Computed values

Crystal & Case & Functional & Remark & net charge of the adsorbed species by Bader analysis [e] & Change in work function due to adsorption [eV] & Highest-frequency harmonic mode of the adsorbate [cm-1] \\
\hline
IrH(CO)4 adsorbed on Ir(111) precovered with 5.8 CO per nm² & 1.03 nm² cell & rev-vdW-DF2 & the layer rearranges into a higher form than its reference, and a lower one may exist; an adsorbed state may be short-lived; it may split as it lands & -0.20 & -0.23 & 2082 \\